With transition-state theory on rev-vdW-DF2//r²SCAN+rVV10, we obtain for the reaction Ru(cymene)(chd·H)* + H2 → Ru(chd·H)(H2)* + cymene (with the co-reactant's H-H bond parted) on amorphous HfO2 with 6.7 OH·nm⁻² following the surface reaction O-H* + Ru(cymene)(chd) → O-Ru(cymene)(chd·H)* (1.19 nm² cell, gas at 10 Pa) (remark: not checked against measurements; a lower path may exist; a structure isn't fully relaxed; crowded by its periodic images; one patch of a glass that a learned potential made; the saddle may be that of another motion; with estimated vibrations) a log10(r_net / s⁻¹) per site at 150 °C, competing reactions neglected of -11.5, a log10(r_net / s⁻¹) per site at 250 °C, competing reactions neglected of -8.5, a log10(r_net / s⁻¹) per site at 350 °C, competing reactions neglected of -6.5 and a log10(r_net / s⁻¹) per site at 450 °C, competing reactions neglected of -5.0.